Task: estimate the GFN1-xTB (tight binding) result for Ge₃Si [C2/m].
Answer: lowest zone-center optical phonon frequency (negative if imaginary) 54.13 cm-1

Task: estimate the r2SCAN result for palladium silicide (Pd₂Si) [Pnnm] (pressurized to 5 GPa).
Answer: length of lattice vector a 4.272 Å, b-axis lattice constant 7.243 Å, unit-cell parameter c 2.806 Å, mass density 9.216 g cm⁻³, mean nearest-neighbor separation 2.424 Å and shortest Si nearest-neighbour distance 2.424 Å
Experiment gives Pd2Si (hexagonal, large cell, P-62m) at ambient pressure a density of 9.46 g/cm³.

Q: What does r2SCAN give for SnGe₂SiO₈ [C2/m] ((001) in-plane biaxial strain of -0.5%)?
A: The cell volume per atom is 9.5 Å³ per atom.

Task: estimate the PBEsol result for Ga₅AlN₆ [P3m1].
Answer: hole eff. mass (directional harmonic avg.) 0.532 mₑ

Q: What does CHGNet 0.3.0 (machine-learned potential) give for W₆MoN₇ [P6̄m2]?
A: The cell volume per atom is 10.4 Å³ per atom.

Q: What does PBE+D3(BJ) give for In2Ga6Se5S3 [P3m1] (-1.6% uniaxial strain along [11-20])?
A: The theoretical E_gap is 0.89 eV.

Task: estimate the LDA result for Fe7Mo [Im-3m].
Answer: magnetic moment per atom 1.68 μB/atom

Q: What does PBE give for KCrSe₂ [R3̄m]?
A: The cell volume per atom is 23.8 Å³ per atom.

Task: estimate the PBE result for MnFeCo₂Ni₄ [P4̄m2].
Answer: mass density 8.536 g cm⁻³, mean nearest-neighbor separation 2.498 Å, length of lattice vector a 3.576 Å, unit-cell parameter c 7.049 Å and average distance from the Co site to its 12 nearest neighbors 2.517 Å

Task: estimate the PBE result for La₂FeAlO₆ [P4/mmm] (pressurized to 5 GPa) (remark: doubtful).
Answer: maximum local spin moment 2.230 μB

Task: estimate the WC result for TiPtSi₂ [Pmn2₁].
Answer: DOS near EF (about ±0.2 eV) 0.351 states/eV per atom

Task: estimate the PBE+D3(BJ) result for Bi2Sb2S3Te3 [R3m] (+1% biaxial strain in the (001) plane).
Answer: strain energy Es 1.461 meV/atom, average in-plane stress (tensile positive) 0.829 GPa and hole eff. mass (directional harmonic avg.) 0.277 mₑ